Crystal, Space group, Method, Remark, Magnetic moment per atom [μB per atom]
hexagonal vanadium disilicide, -, r2SCAN, the magnetic order is undecided, 0.06
ZrHg3, "Pm-3m, no. 221", r2SCAN, -, 0.00
ThRuSb, "F-43m, no. 216", PBE, -, 0.00
CaBeO2, "P3_121, no. 152", r2SCAN, -, 0.00
BaMg3SnBiF, P4/nmm, r2SCAN, -, 0.00
LuBiO4, "Cmmm, no. 65", r²SCAN+rVV10, -, 0.00
ZrOsP, P-62m, r2SCAN, -, 0.00
CaZnSi, "P-6m2, no. 187", r2SCAN, -, 0.00